With PBE0, we obtain for the Na_Mg-Ti_Mg associate in magnesia (MgO) a (+/0) thermodynamic transition level above the valence band edge of 3.89 eV and a (0/−) thermodynamic transition level above the valence band edge of 5.76 eV.
With r2SCAN, we obtain for the (10-10) surface of Li3As (P63/mmc) (ending in half a plane of Li over Li2As) a displacement of surface lithium atoms away from the middle of the slab of -0.08 Å.
Calculations on the (011) surface of orthorhombic CaBiVO₅ (calcium bismuth vanadium oxide) (Pbca, no. 61) (O termination above O, CaV, O, O and BiO₂) with r2SCAN yield a calculated forbidden gap width at the crystal surface of 2.61 eV.
With r2SCAN with HSE06 band edges, we obtain for a substitutional vanadium impurity at the Cu site in tetragonal Cu₂AlBSe₄ (I4̄, no. 82) (on the 2a site, fractional coordinates 0, 0, 0) a luminescence band width at 300 K for capture of a hole by the defect with charge 0 of 0.24 eV.